DFT results

Ge<sub>4</sub>HfV<sub>6</sub>Zr (Amm2), -1.2% biaxial strain in the (001) plane; GGA-PBEsol; E<sub>strain</sub>: 4.335 meV atom⁻¹; avg. in-plane stress (+ = tension): -3.682 GPa
Nb8Ti (I4/mmm), -1.2% biaxial strain in the (100) plane; PET-OMat-S (machine-learned potential); E<sub>strain</sub>: 2.900 meV atom⁻¹; avg. in-plane stress (+ = tension): -2.153 GPa